Simulation summary

SrPtGe₂ (R3̄m, no. 166)
functional: DFT-r2SCAN
Sr-4d N(EF) per eV per Sr atom: 0.29
Pt-5d N(EF) per eV per Pt atom: 0.16
Ge-4s N(EF) per eV per Ge atom: 0.036
Ge-4p N(EF) per eV per Ge atom: 0.30

RbNaTiF6 (P312)
functional: DFT-r2SCAN
Vzz at the F nucleus: 4.60 ×10²¹ V/m²
η of the EFG at F: 0.11

NaPu₄Cl₁₀ (I4/m, no. 87)
functional: r2SCAN+U
Vzz at the Na nucleus: -0.04 ×10²¹ V/m²

Rb₃U₃TiS₈ (R3̄m, no. 166)
functional: r2SCAN+rVV10
DOS at the Fermi level: 0.29 per eV per atom